Calculated properties

We ran PBE0-D3(BJ) on gaseous ScI2 and found that its molecular dipole is 2.24 D, its energy of the highest occupied molecular orbital is -5.70 eV, its computed E_LUMO − E_HOMO is 2.96 eV, its zero-point vibrational energy is 3.0 kJ/mol, its standard molar entropy S°_m(298 K) is 336 J/(mol K) and its harmonic ν̃ of the most intense IR band is 328 cm-1.
We ran r2SCAN meta-GGA on a Ga atom (bonded to 4 O; 2.79 Å from the defect) at an O vacancy holding two H (charge 0; as two H on metals; the missing O was bonded to 3 In and 1 Zn; nearest metals Zn at 1.9 Å, In at 2.2 Å, In at 2.2 Å, In at 2.3 Å and Ga at 3.1 Å) in amorphous InGaZnO4 cooled from the melt at 3 K/ps (remark: such values missed their lab check; a learned potential made the glass) and found that its nuclear quadrupole coupling constant C_Q of ⁷¹Ga is 14.9 MHz and its quadrupole asymmetry parameter η is 0.78.
We ran rev-vdW-DF2 on r2SCAN+rVV10 geometries on one Cr atom on free-standing graphene with a four-atom hole (one C and its three neighbours) whose 6 rim atoms each carry one H (remark: the same calculation in r2SCAN+rVV10 missed its lab check; a lower path may be missing; may not be converged) and found that its energy at the top of the pass-through barrier, relative to the atom far from the sheet is -1.24 eV and its saddle-point energy for permeation through the sheet, relative to an adatom on the pristine sheet is -0.83 eV.
We ran r2SCAN+rVV10 on t-Hf0.75Zr0.25O2 (space group P42/nmc) with uncompensated vacancies on 3.12% of the O sublattice (stress-free, one quasi-random Hf24Zr8O62 cell) (remark: this method missed its lab check; functionals disagree widely) and found that its mean static dielectric constant at fixed strain is 69.4, its ε_min^S (static, smallest principal value) is 17.6, its intermediate principal static dielectric constant (strain-clamped) is 93.8 and its greatest principal value of the static relative permittivity tensor at zero strain change is 96.8.
We ran r2SCAN+rVV10 on r2SCAN geometries on decohesion at a (111) layer of iron atoms substituting for copper in Cu (copper) in Fm-3m, No. 225 (4.52 Fe per nm² or 1 per 4 primitive cells of the plane, neutral cell, cut between atomic planes 2.06 Å apart) (remark: not checked against measurements) and found that its relaxed work of separation W_sep (both surfaces combined) is 3.80 J/m².
We ran transition-state theory with Eckart tunneling on r2SCAN-D4//ωB97X-D3(BJ) on the bimolecular gas-phase addition step SiH4 + WOCl4 → WH(SiH3O)Cl4 (remark: not checked against measurements; may be far slower at low pressure) and found that its log10(k_∞/cm³ molecule⁻¹ s⁻¹) at 100 °C is -26.5, its log10(k_∞/cm³ molecule⁻¹ s⁻¹) at 200 °C is -23.7, its log10(k_∞/cm³ molecule⁻¹ s⁻¹) at 300 °C is -21.8 and its log10(k_∞/cm³ molecule⁻¹ s⁻¹) at 400 °C is -20.5.
When the reaction Rh(acac)(CO)2* → Rh(acac)(CO)* + CO* on Rh(111) (acac: acetylacetonate) is calculated with r2SCAN+rVV10//rev-vdW-DF2 (remark: the same calculation in rev-vdW-DF2 missed its lab check; the slab's lower magnetic state isn't used), the reaction barrier measured from the adsorbed reactant is 0.23 eV and the apparent activation energy relative to the gas-phase reactant is -3.71 eV.
We ran HSE06 on r2SCAN geometries on an O atom (bonded to 2 In and 2 Zn; 3.92 Å from the defect) at an O vacancy holding one H (charge -1; as H on metal; the missing O was bonded to 1 In and 3 Zn; nearest metals Zn at 1.5 Å, Zn at 2.0 Å, Zn at 2.1 Å, In at 2.1 Å and In at 3.5 Å) in amorphous InZnO_x (In/Zn = 1/3) (remark: such values missed their lab check; a learned potential made the glass; it may ionize in a larger cell; metals trap two of the electrons, and in HSE06 such forms are almost never as stable as charge +1; the sign means little, as η is near 1) and found that its ¹⁷O QCC (C_Q) is -2.76 MHz.
We ran r2SCAN+rVV10 on Ba-doped monoclinic ZrO2 (P21/c) with Ba on 6.25% of cation sites and charge-compensating vacancies on 3.12% of O sites (clamped to the polar phase's (111) plane at 0% biaxial strain, in its own lowest orientation, one quasi-random Zr30Ba2O62 cell) (remark: the monoclinic phase is strongly distorted) and found that its mean q_B(Ba) is 1.53 e, its mean q_B(Zr) is 2.66 e and its mean q_B(O) is -1.34 e.
When the reaction AlCl3* → AlCl2* + Cl* on Al-terminated θ-CuAl2(001) precovered with 15.7 Al per nm² (1.46 nm² cell) is calculated with harmonic transition-state theory on optB88-vdW//rev-vdW-DF2 (remark: the same calculation in rev-vdW-DF2 missed its lab check on clean surfaces' barriers; may be too fast, as any rise to the separated fragments isn't counted), the log10 k_fwd (s⁻¹) at 200 °C is 10.6, the log10 k_fwd (s⁻¹) at 300 °C is 11.0, the log10 k_fwd (s⁻¹) at 400 °C is 11.3 and the log10 of the fraction of gas-phase collisions with the surface that lead to reaction at 300 °C is 0.0.
When Si3Ge:Bi (P-4m2, 12.5% of Ge sites, [Bi] = 1.5×10²¹ cm⁻³) (ordered alloy, periodic array of neutral dopants, at the undoped r2SCAN lattice, no spin-orbit coupling) is calculated with LAK on r2SCAN geometries (remark: not checked against measurements), the computed band gap E_g of the undoped host is 0.929 eV.
When the process H2O2 + SiH(GeH3)3 → H2O + SiH(GeH3)2(OGeH3) in the aqueous phase (undissociated molecules at 1 mol/L in pure water, no explicit solvent) is calculated with PBE0-D3(BJ)/SMD//B3LYP-D4 (remark: checked against only a few measurements), the Gibbs free energy change for the reaction at 25 °C is -386.6 kJ/mol.
We ran ωB97X-D3(BJ) on gaseous SnCl4(NMe3) (name: tetrachloro(trimethylamine)tin) and found that its Hirshfeld charge of the tin atom is 0.52 e, its min. signed Hirshfeld charge on one Cl atom is -0.23 e, its most positive Hirshfeld charge on a single Cl atom is -0.18 e and its Hirshfeld charge on the trimethylamine ligand is 0.24 e.
We ran HSE06 hybrid DFT on Zr on Si's site in beta-Si3N4 in P63/m (charge -1, spin 1/2, about Cs symmetry, nucleus: Si with 4 N at 1.67 to 1.74 Å, 3.25 Å from the atom with the most spin) (remark: the isotropic part lacks core polarization) and found that its isotropic part of the ²⁹Si hyperfine tensor is -20.8 MHz and its anisotropic part b of the silicon-29 hyperfine interaction (where A∥ = a + 2b) is -1.37 MHz.
We ran HSE06 (partly with r2SCAN force constants) + T-matrix and Boltzmann transport on a Cl-on-N substitution (Cl_{N}) in BN (boron nitride) in F-43m, No. 216 (charge +1, 1 unpaired electron, no free-carrier scattering, 1e20 defects/cm³) (remark: the same calculation in r2SCAN missed its lab check on dopants that give free carriers; the defect's scattering is probably a little low; leaves out scattering by the defect's spin or reorientation) and found that its mean inverse phonon lifetime at 3 THz from defect-induced force-constant changes alone is 0.069 ns⁻¹, its mean inverse phonon lifetime at 4 THz from defect-induced force-constant changes alone is 0.23 ns⁻¹, its mean inverse phonon lifetime at 6 THz from defect-induced force-constant changes alone is 1.3 ns⁻¹, its mean inverse phonon lifetime at 8 THz from defect-induced force-constant changes alone is 4.9 ns⁻¹, its mean inverse phonon lifetime at 12 THz from defect-induced force-constant changes alone is 39 ns⁻¹ and its mean inverse phonon lifetime at 16 THz from defect-induced force-constant changes alone is 130 ns⁻¹.
When a Ga atom (bonded to 4 O; 2.96 Å from the defect) at interstitial H (charge +1; as a hydroxyl; nearest metals In at 2.3 Å, In at 2.6 Å, In at 2.7 Å, In at 2.7 Å and Ga at 3.0 Å) in amorphous In-Ga-Zn oxide (In:Ga:Zn = 2:2:1) is calculated with LAK on r2SCAN geometries (remark: such values missed their lab check; a learned potential made the glass; includes a lasting rearrangement of the glass), the nuclear quadrupole coupling constant C_Q of ⁷¹Ga is 19.6 MHz.
We ran ωB97M-V//ωB97X-D3(BJ) on gaseous Sb(SiMe3)2⁺ (singlet, cation of: bis(trimethylsilyl)antimony) (remark: a ground state's spin is unsure) and found that its singlet–triplet electronic energy gap (E_T − E_S) is 0.03 eV.
We ran rev-vdW-DF2 on the reaction Ni(acac)2* + H* → Ni(acac)* + Hacac* on Ni(111) (Hacac: acetylacetone (enol), acac: acetylacetonate) (remark: this method puts whole depositions too far uphill) and found that its surface reaction energy ΔE, each adsorbate in its own cell is 0.78 eV.
When a missing Zr atom (v_{Zr}) in HfZrO4 (HZO) in Pc, No. 7 (net spin 0 μB at charge 0 and 1 μB at charge -1) is calculated with HSE06 hybrid DFT (remark: the same atoms are lower as another defect; a lower electronic state was found; such values missed their lab check), the structural relaxation energy of the q = 0 state from the atomic positions of the q = -1 state is 2.39 eV.
We ran RPBE-D3//r2SCAN+rVV10 on WO2Cl2 adsorbed on the α-cristobalite SiO2 (101) surface (4.9 single silanols nm⁻²) (coverage 0.61 per nm², intact) (remark: the same calculation in r2SCAN+rVV10 missed its lab check) and found that its ΔE_ads (negative means binding) is -0.68 eV.
We ran ωB97M-V//r2SCAN+rVV10 on the reaction In(acac)2* + F* + Hacac(g) → In(acac)3* + HF(g) at a top In atom (originally bonded to 3 O and 3 F) on fluorine-terminated bixbyite-type In2O3(111) with a F surface density of 3.4 nm⁻² (1.78 nm² cell) (remark: not checked against measurements; a state may be metastable) and found that its reaction energy for uptake of the ligand is 0.43 eV.
When the Σ33 (714)[11-2] symmetric tilt grain boundary in CsCl-type NiAl is calculated with r2SCAN meta-GGA (remark: not checked against measurements), the grain-boundary energy γ_GB is 1.335 J/m² and the excess volume per unit interface area is 0.35 Å.
When a vanadium-on-Hf substitution in m-hafnium oxide (net spin 1 μB at charge 0 and 2 μB at charge -1) is calculated with HISS, the total mass-weighted distortion ΔQ (0/-1) is 2.10 amu^½ Å and the maximum displacement of any atom between the q = 0 and q = -1 geometries is 0.14 Å.
We ran r2SCAN-D4//ωB97X-D3(BJ) on the gas-phase dissociative ionization e⁻ + GeEt → Ge⁺ + C2H5 + 2 e⁻ (remark: not checked against measurements) and found that its thermochemical threshold E_th(0 K) is 10.25 eV.